Computed values

MnCd3 in P4/mmm / DFT (PBE) / density of states within about 0.4 eV of the Fermi energy: 0.519 states/eV per atom / highest spin magnetic moment among all atomic sites: 3.691 μ_B
Si8C7Ge in Pm, +1.5% [001] uniaxial strain / DFT (PBE) / density of states within about 0.4 eV of the Fermi energy: 0.085 states/eV per atom / strain energy: 2.518 meV atom⁻¹ / applied uniaxial stress (σ > 0 for tension): 4.683 GPa
Mg2Cu in Fddd, uniaxial ε_[010] = +2%, ε_⊥ = 0 / DFT (r2SCAN) / density of states within about 0.4 eV of the Fermi energy: 0.322 states/eV per atom / strain energy: 2.305 meV atom⁻¹ / applied uniaxial stress (σ > 0 for tension): 2.229 GPa
TaNb5C6 in P-6, under biaxial strain of -1% in the (0001) plane / DFT (r2SCAN) / density of states within about 0.4 eV of the Fermi energy: 0.469 states/eV per atom / strain energy: 2.626 meV atom⁻¹ / mean in-plane stress (negative in compression): -3.669 GPa
TiRu2IrO8 in P2/m, +1.6% uniaxial strain along [100] / vdW-DF2 / density of states within about 0.4 eV of the Fermi energy: 0.629 states/eV per atom / strain energy: 0.853 meV atom⁻¹ / applied uniaxial stress (σ > 0 for tension): 1.513 GPa
Cu3Zn3OS5 in P3m1, at 2 GPa / r2SCAN+D3(BJ) / density of states within about 0.4 eV of the Fermi energy: 0.214 states/eV per atom
MnFeSb in P4/nmm / DFT (PBEsol) / density of states within about 0.4 eV of the Fermi energy: 0.837 states/eV per atom / highest spin magnetic moment among all atomic sites: 3.049 μ_B
Ru3WO8 in R-3, +0.8% biaxial strain in the (0001) plane / DFT (PBE) / density of states within about 0.4 eV of the Fermi energy: 0.638 states/eV per atom
Ba5Si3 in I4/mcm / DFT (PBEsol) / density of states within about 0.4 eV of the Fermi energy: 0.651 states/eV per atom
VSnS4 in P2/m, under biaxial strain of +1.5% in the (100) plane / DFT (LDA) (remark: not the ground state) / density of states within about 0.4 eV of the Fermi energy: 0.568 states/eV per atom / highest spin magnetic moment among all atomic sites: 0.575 μ_B
WNb3S8 in P-6m2, -1% biaxial strain in the (0001) plane / LDA (VWN) (remark: doubtful) / density of states within about 0.4 eV of the Fermi energy: 0.516 states/eV per atom
ordered ZrS1.25Se0.75 in Pm, using the Pt4S5Se3 cell parameters / DFT (PBE) / density of states within about 0.4 eV of the Fermi energy: 0.265 states/eV per atom